Computed values

Crystal & System & Method & Ni–Cl bond length (avg.) [Å] & Average Ni–OH₂ bond length [Å] & no. of H-bonds donated to outer H₂O & Count of accepted hydrogen bonds from outer-sphere water \\
\hline
[NiCl2(H2O)4] species in an aqueous medium & octahedral triplet, two unpaired electrons & B3LYP-D4/C-PCM with 12 explicit outer waters & 2.462 & 2.122 & 8 & 8 \\